First-principles data

In3SbTe2 in No. 12, Se on the Te site, substitution level 1/10 by PET-OMat-S (machine-learned potential) -> substitutional energy -0.25 eV
Mg3IrGa3Ge2 in No. 157, Al on the Ge site, substitution level 1/6 by MACE-MPA-0 (machine-learned potential) -> substitutional energy 0.47 eV
SrMg2Rh in R3m, (11-20) surface, 11.5 Å film by r²SCAN -> vacuum work function 3.12 eV
Cs2TeOF4 in No. 63, Bi on the Te site, substitution level 1/4 by rev-vdW-DF2 -> theoretical largest energy gap near the Fermi level 4.328 eV, theoretical E_gap (HOMO-LUMO) 0.511 eV
(010)-oriented Mg2SSe surface in No. 59, 16.0 Å thick by LDA -> theoretical band gap E_g 1.79 eV
Ca2Cu4GeAs3 in C222, P substituting for As (4-fold site), 1 in 9 by r²SCAN+SOC (remark: doubtful: it includes the strain energy of another functional's geometry) -> substitutional energy -0.03 eV
PdZn7 in Fm-3m, Mg substituting for Zn (next to 12 Zn), 1 in 28 by GGA-PBEsol -> substitutional energy 0.04 eV
CoMn in No. 221 by GGA-PBEsol -> DOS within ~0.4 eV of E_F 0.887 states/eV per atom, spin polarization near the Fermi level 73.10 %, maximum spin magnetic moment on a single atom 2.732 μB
Mn4CrO8 in No. 12, Zn on the Mn site (site 2 of 3), substitution level 1/8 by r²SCAN (remark: not the ground state) -> substitutional energy 1.00 eV
stannite-type Cu2CdSnTe4, Se on the Te site, substitution level 1/16 by HSE06 -> theoretical E_gap (HOMO-LUMO) 0.650 eV
Ga2BP3 in No. 156, neutral P-site vacancy (next to 1 B), 24-atom supercell, referenced to the pure elements by GGA-PBEsol -> formation enthalpy 2.74 eV
HgZn2SSe2 in P3m1, Li substituting for Hg, 1 in 4 by r²SCAN50 -> theoretical E_gap (HOMO-LUMO) 0.000 eV
CuSbSe in Pmn21, (100) surface, 7.7 Å film by vdW-DF-cx -> vacuum work function 4.58 eV
(100)-oriented InGa3Al2P6 surface in No. 5, 11.7 Å thick by r²SCAN+D3(BJ)-ATM -> ionization potential 5.69 eV
Fr8Hg2As3P in No. 6 by GGA-PBEsol (remark: doubtful: the cell isn't fully relaxed) -> mixing energy relative to Fr4HgP2 and Fr4HgAs2 in the R-3m structure 0.494 meV per atom
(100)-oriented CaIrNiP2 surface in No. 119, 3.9 Å thick by PBEsol+DMFT -> largest screened d-shell local moment in the paramagnetic phase 0.063 μB, largest instantaneous d-shell magnetic moment 0.942 μB, quasiparticle mass renormalisation 1.090
Mg2La8Ag4ZnCu in No. 10 by HSE06 -> formation enthalpy -0.22 eV/atom
Sr3CaIrO6 in No. 167, F on the O site, substitution level 1/24 by vdW-DF-cx (remark: doubtful: it includes the strain energy of another functional's geometry) -> substitutional energy -0.81 eV
Ni7GaAs2 in No. 139, Al on the As site, substitution level 1/10 by HSE06 -> substitutional energy 0.43 eV
Al in I4/mmm by r²SCAN -> DOS within ~0.4 eV of E_F 0.373 states/eV per atom
Sc2Bi2Se4TeS in No. 12 by LAK (remark: doubtful: it includes the strain energy of another functional's geometry) -> formation enthalpy -0.95 eV/atom
Zr4GaN2S in No. 187, Hf on the Zr site (site 2 of 2), substitution level 1/16 by GGA-PBEsol -> DOS within ~0.4 eV of E_F 0.391 states/eV per atom
Y2Co2Ga in No. 127, neutral Co-site vacancy, 30-atom supercell, referenced to the pure elements by PET-OMat-S (machine-learned potential) (remark: doubtful: it relaxed to a cell whose proportions differ from the given one's by over 8%) -> formation enthalpy 0.21 eV
Tl2Cu2GeTe4 in No. 42 by GGA-PBEsol (remark: without LO-TO splitting) -> highest-frequency Γ mode without LO–TO splitting 210 cm-1